Compound, System, Theory, Remark, Result
"CH3CH(CH2)NCHCH(ads) → CH3CH(CH)NCHCH(ads) + H(ads) on NiSi(010) (Ni/Si termination, b < a < c)", -, optB88-vdW//rev-vdW-DF2, the same calculation in rev-vdW-DF2 missed its lab check, E_a from the adsorbed reactant 1.32 eV
reaction MoCp(CO)2(NO)* → MoCp(CO)2* + NO* on Mo(110) precovered with 11.4 O per nm², lateral cell area: 1.75 nm², RPBE//rev-vdW-DF2, "the layer rearranges into a higher form than its reference, and a lower one may exist; the layer has a lower arrangement that the search missed", E_a from the adsorbed reactant 0.75 eV
reaction Ir(C2H4)2(acac)* → Ir(C2H4)2* + acac* on Ir(211) precovered with 6.6 CH3 per nm², "1.82 nm² cell, acac: acetylacetonate", RPBE//rev-vdW-DF2, "the barrier may be far too high, as the path may not begin at the reactant's lowest pose; DFT didn't follow the whole path; the reactant is unbound in this method, so this means little", E_a from the adsorbed reactant 3.60 eV
reaction Ru(MeCp)2* → Ru(cyclo[C(CH2)CHCHCHCH])(MeCp)* + H* on Ru(0001) precovered with 10.1 H per nm², lateral cell area: 1.59 nm², r2SCAN+rVV10//rev-vdW-DF2, the same calculation in rev-vdW-DF2 missed its lab check on clean surfaces' barriers; the search may have missed a lower arrangement of the layer, "E_a from the adsorbed reactant 0.52 eV; TS energy shift, covered minus clean surface, gas-referenced 0.30 eV"